Calculated properties

substitutional P on the S site in freestanding 2H-WS2 monolayer; dielectric-dependent range-separated hybrid r²SCAN (remark: a charge is only barely stable); favored charge state with the Fermi energy at the gap centre -1 e; largest stable q (signed) 1 e; minimum stable charge state -1 e
single Se interstitial in the interior of a freestanding, 2% biaxially compressed 2H-WSe2 monolayer; rev-vdW-DF2; favored charge state with the Fermi energy at the gap centre 0.00 e